a-Al0.5Si0.5O1.75 was studied in r²SCAN with HSE06's shift (remark: a learned potential made the glass), where its calculated E_Tauc equals 6.286 eV and its refractive index (633 nm) equals 1.552.
a-B0.62Ge0.2Ti0.18O1.69 was studied in r²SCAN with HSE06's shift (remark: a learned potential made the glass), where its calculated E_Tauc equals 4.914 eV and its refractive index (633 nm) equals 1.656.
a-Ta0.62Ge0.17Ti0.13Hf0.08O2.31 was studied in r²SCAN with HSE06's shift (remark: a learned potential made the glass), where its calculated E_Tauc equals 4.522 eV and its refractive index (633 nm) equals 2.039.
a-Al0.77Hf0.23O1.615 was studied in r²SCAN with HSE06's shift (remark: a learned potential made the glass), where its calculated E_Tauc equals 5.951 eV and its refractive index (633 nm) equals 1.802.
a-Ge0.25Si0.22Se0.53 was studied in r²SCAN with HSE06's shift (remark: a learned potential made the glass; this method failed a lab check: Tauc gap, between like materials), where its calculated E_Tauc equals 1.350 eV.
Within r²SCAN with HSE06's shift, a-Al0.58P0.24Si0.18O1.83 (remark: a learned potential made the glass) is found to have a calculated E_Tauc of 6.661 eV and a refractive index (633 nm) of 1.539.
a-HfZrOxNy (Hf:Zr = 58:42, O:N = 65:35) was studied in r²SCAN with HSE06's shift (remark: a learned potential made the glass), where its calculated E_Tauc equals 3.320 eV and its refractive index (633 nm) equals 2.425.
Within r²SCAN with HSE06's shift, amorphous Hf55Zr29Si16 oxide (remark: a learned potential made the glass) is found to have a calculated E_Tauc of 5.349 eV and a refractive index (633 nm) of 2.048.
Within r²SCAN with HSE06's shift, a-La0.39Sc0.31Al0.3O1.5 (remark: a learned potential made the glass) is found to have a calculated E_Tauc of 5.410 eV and a refractive index (633 nm) of 1.946.
Within r²SCAN with HSE06's shift, a-Ge0.12Sb0.21Te0.17Se0.5 (remark: a learned potential made the glass; this method failed a lab check: Tauc gap, between like materials) is found to have a calculated E_Tauc of 1.182 eV.
Within r²SCAN with HSE06's shift, a-HfAlOxNy (Hf:Al = 51:49, O:N = 66:34) (remark: a learned potential made the glass) is found to have a calculated E_Tauc of 3.781 eV and a refractive index (633 nm) of 2.140.
a-P0.11Te0.89 was studied in r²SCAN with HSE06's shift (remark: a learned potential made the glass; this method failed a lab check: Tauc gap, between like materials), where its calculated E_Tauc equals 0.462 eV.
a-Si0.3Zr0.11Te0.59O2 was studied in r²SCAN with HSE06's shift (remark: a learned potential made the glass), where its calculated E_Tauc equals 3.877 eV and its refractive index (633 nm) equals 1.975.
Within r²SCAN with HSE06's shift, a-Al0.58Hf0.37Ti0.05O1.71 (remark: a learned potential made the glass) is found to have a calculated E_Tauc of 4.389 eV and a refractive index (633 nm) of 1.886.
a-Al0.8Hf0.2O1.6 was studied in r²SCAN with HSE06's shift (remark: a learned potential made the glass), where its calculated E_Tauc equals 5.825 eV and its refractive index (633 nm) equals 1.770.
a-Ga0.29Te0.59S0.12 was studied in r²SCAN with HSE06's shift (remark: a learned potential made the glass; this method failed a lab check: Tauc gap, between like materials), where its calculated E_Tauc equals 0.790 eV.
amorphous Si52Y23Al18Ba7 oxynitride with 33% N was studied in r²SCAN with HSE06's shift (remark: a learned potential made the glass), where its calculated E_Tauc equals 4.606 eV and its refractive index (633 nm) equals 1.848.
amorphous Ta76Lu13Sc11 oxide was studied in r²SCAN with HSE06's shift (remark: a learned potential made the glass), where its calculated E_Tauc equals 4.710 eV and its refractive index (633 nm) equals 2.072.
a-Ge0.05Sb0.33Te0.62 was studied in r²SCAN with HSE06's shift (remark: a learned potential made the glass; this method failed a lab check: Tauc gap, between like materials), where its calculated E_Tauc equals 0.756 eV.
amorphous Si62Zr21Ca12Zn5 oxide was studied in r²SCAN with HSE06's shift (remark: a learned potential made the glass), where its calculated E_Tauc equals 5.865 eV and its refractive index (633 nm) equals 1.703.
a-In0.5Sn0.25Zn0.19W0.06O1.62 was studied in r²SCAN with HSE06's shift (remark: a learned potential made the glass), where its calculated E_Tauc equals 2.456 eV and its refractive index (633 nm) equals 2.121.
a-Ge0.44Si0.26Se0.3 was studied in r²SCAN with HSE06's shift (remark: a learned potential made the glass; this method failed a lab check: Tauc gap, between like materials), where its calculated E_Tauc equals 0.818 eV.
Within r²SCAN with HSE06's shift, a-Si0.68Ge0.22Al0.1O1.95 (remark: a learned potential made the glass) is found to have a calculated E_Tauc of 5.418 eV and a refractive index (633 nm) of 1.528.
a-Ti0.58Ta0.42O2.21 was studied in r²SCAN with HSE06's shift (remark: a learned potential made the glass), where its calculated E_Tauc equals 4.159 eV and its refractive index (633 nm) equals 2.283.